DFT results

| Compound | Space group | System | Functional | Remark | E_surf [J m⁻²] |
|---|---|---|---|---|---|
| rhombohedral SnSi₃CGe₃(112̄0) | R3m | film 9.6 angstroms in thickness | PET-OMat-S (machine-learned potential) | - | 1.06 |
| monoclinic Lu₂Si₂O₇ (lutetium pyrosilicate) | P2₁/c | (010) facet, film 10.6 angstroms in thickness | DFT-PBEsol | - | 1.12 |
| rhombohedral CoNi₃(101̄0) | R3̄m | film 5.6 angstroms in thickness | DFT-PBEsol | - | 2.77 |
| Ti4Fe | I4/m | (101) surface, 11.0 Å film | EAM (force field) | - | 1.77 |
| monoclinic La₂AuP₂O(110) | C2/m | film 4.0 angstroms in thickness | MS1 | doubtful: it includes the strain energy of another functional's geometry | 0.79 |
| monoclinic FeAsSe(100) | P2₁/c | film 10.7 angstroms in thickness | MACE-MPA-0 (machine-learned potential) | - | 1.05 |
| tetragonal Co₄PtNi₄(110) | I4/mmm | film 5.3 angstroms in thickness | DFT-PBEsol | - | 3.05 |
| rhombohedral ordered In₀.₂₅Al₀.₇₅P₀.₅As₀.₅(112̄0) | R3m | film 6.0 angstroms in thickness | HSE12+SOC | doubtful: it includes the strain energy of another functional's geometry | 0.87 |
| hexagonal Nb₂PdAl₃(101̄0) | P6₃/mmc | film 9.0 angstroms in thickness | vdW-DF-C09 | doubtful: it includes the strain energy of another functional's geometry | 2.44 |
| tetragonal CoCu₈(001) | I4/mmm | film 5.3 angstroms in thickness | r2SCAN+rVV10 | doubtful: it includes the strain energy of another functional's geometry | 2.08 |
| tetragonal MnIr₄(001) | I4/m | film 3.8 angstroms in thickness | r2SCAN+SOC | not the ground state | 2.71 |
| orthorhombic ordered Mg₀.₂Cd₀.₄Hg₀.₄Te(010) | Imm2 | film 4.6 angstroms in thickness | DFT-PBEsol | - | 0.21 |
| tetragonal Ni₂AuSn(101) | I4/mmm | film 4.4 angstroms in thickness | DFT-HSE06 | doubtful: it includes the strain energy of another functional's geometry | 1.11 |
| monoclinic Sr₃Cu₄Al₂(110) | C2/m | film 16.0 angstroms in thickness | PET-OMat-S (machine-learned potential) | - | 0.80 |
| orthorhombic SrZnGa₂(001) | Cmcm | film 13.4 angstroms in thickness | DFT-PBEsol | - | 0.47 |
| rhombohedral BaSrPtGe(112̄0) | R3m | film 4.4 angstroms in thickness | HSE12s | doubtful: it includes the strain energy of another functional's geometry | 0.57 |